First-principles data

| Formula | Space group | Case | Theory | Remark | Calculated gap between filled and empty levels [eV] |
|---|---|---|---|---|---|
| L21 NbFe2Al | - | neutral vacancy on the Nb sublattice (V_Nb), simulation box of 32 atoms | GGA-PBE | doubtful: the moment doesn't fit the electron count, so bands are partly filled on this k-mesh | 0.000 |
| MgCdZnO3 | P3m1 | - | AM05 | - | 0.109 |